* ordered CdTe0.75S0.25 (P-43m, No. 215): PBEsol hole mass (harmonic mean over directions) 0.142 m_e
* BiPTa2O4S4 (Cm, No. 8), two-dimensional (2D) nanosheet, 1 ML: PBE+D3(BJ) hole mass (harmonic mean over directions) 2.534 m_e
* 2H-WTe2 (P63/mmc), sheet, 1 layer: revPBE hole mass (harmonic mean over directions) 0.414 m_e
* Al2In2P2AsSb (Pm): PBEsol hole mass (harmonic mean over directions) 0.141 m_e, highest zone-centre vibration of the computed cell 401.3 cm⁻¹, energy of mixing from In4P2AsSb and Al4P2AsSb in the Pm structure 12.23 meV/atom
* bismuth bromide (BiBr3) (P-31m, No. 162), two-dimensional (2D) nanosheet, 1 ML: PBE+D3(BJ) (remark: doubtful) hole mass (harmonic mean over directions) 2.395 m_e
* lead bromide (PbBr2) (P63mc, No. 186), two-dimensional (2D) nanosheet, 1 ML: r²SCAN+rVV10 (remark: doubtful) hole mass (harmonic mean over directions) 2.467 m_e
* GaIn2P2As (Cm, No. 8): PBEsol hole mass (harmonic mean over directions) 0.084 m_e, shear modulus (Hill average) 34.65 GPa, Young's modulus (Hill average) 88.73 GPa, highest zone-centre vibration of the computed cell 334.4 cm⁻¹, Poisson's ratio (Hill average) 0.280, Vickers hardness (empirical estimate) 5.233 GPa
* K2AlBZrO6 (R3m, No. 160): r²SCAN (remark: doubtful) hole mass (harmonic mean over directions) 1.833 m_e
* cadmium chloride (CdCl2) (R-3m, No. 166): PBE+D3(BJ) (remark: doubtful) hole mass (harmonic mean over directions) 1.323 m_e
* Sc3InGa2N6 (Cm, No. 8): PBEsol hole mass (harmonic mean over directions) 0.606 m_e
* HfSi2N4 (Pm, No. 6): GFN1-xTB (tight binding) (remark: doubtful) hole mass (harmonic mean over directions) 3.313 m_e
* K3BiS4 (Cmc21, No. 36): mBJ hole mass (harmonic mean over directions) 1.808 m_e
* InOBr (Pmmn): rev-vdW-DF2 (remark: doubtful) hole mass (harmonic mean over directions) 1.957 m_e
* Ba2BiSbO4Cl2 (Amm2, No. 38): r²SCAN hole mass (harmonic mean over directions) 3.087 m_e
* ordered In0.5Ga0.5Te (P-6m2, No. 187): r²SCAN+D3(BJ) hole mass (harmonic mean over directions) 0.234 m_e, shear modulus (Hill average) 13.78 GPa, Young's modulus (Hill average) 34.32 GPa, elastic constant C11 65.72 GPa, elastic constant C12 18.18 GPa, elastic constant C13 7.21 GPa
* Hf2ZrGeSi2N8 (C2, No. 5): PBEsol (remark: doubtful) hole mass (harmonic mean over directions) 1.348 m_e
* YInSc2N4 (Pmm2, No. 25): WC hole mass (harmonic mean over directions) 0.425 m_e
* W2MoS5Te (Cm, No. 8): PBE hole mass (harmonic mean over directions) 0.785 m_e
* Hf3SnSi2Ge2O16 (Pmm2, No. 25): vdW-DF-cx hole mass (harmonic mean over directions) 1.640 m_e
* SbAsTa2O8 (P1, No. 1): LDA hole mass (harmonic mean over directions) 1.116 m_e
* LaY5Al2O12 (Cm, No. 8): mBJ (remark: doubtful) hole mass (harmonic mean over directions) 2.268 m_e
* CsKPbO3 (P21/m, No. 11): LDA (remark: doubtful) hole mass (harmonic mean over directions) 2.777 m_e
* Cs2TlGaCl3F3 (R3m, No. 160): PBE hole mass (harmonic mean over directions) 1.063 m_e
* InTe (R3m), sheet, 2 layers: r²SCAN hole mass (harmonic mean over directions) 1.084 m_e
* Ga2TeS, sheet: r²SCAN hole mass (harmonic mean over directions) 0.188 m_e
* Li5PCl2 (P2/m, No. 10): PBE (remark: doubtful) hole mass (harmonic mean over directions) 1.008 m_e
* La2SeO6 (C2/c): PBEsol (remark: doubtful) hole mass (harmonic mean over directions) 3.073 m_e
* Ba3SrCl8 (Pm-3m): PBEsol hole mass (harmonic mean over directions) 1.110 m_e, shear modulus (Hill average) 13.42 GPa, Young's modulus (Hill average) 35.65 GPa, highest zone-centre vibration of the computed cell 196.7 cm⁻¹, energy of mixing from SrCl2 and BaCl2 in the Fm-3m structure 4.812 meV/atom, Poisson's ratio (Hill average) 0.329
* YSc2Al2N5 (Immm, No. 71): PBE hole mass (harmonic mean over directions) 0.408 m_e
* ordered AlP0.75As0.25 (R3m, No. 160): PBE+D3 hole mass (harmonic mean over directions) 0.336 m_e
* 1T-tin disulfide, two-dimensional (2D) nanosheet, 1 ML: revPBE+D3(BJ) hole mass (harmonic mean over directions) 0.444 m_e
* ordered Mg0.5Zn0.5Cl2 (P2/m, No. 10): LDA (VWN) hole mass (harmonic mean over directions) 1.340 m_e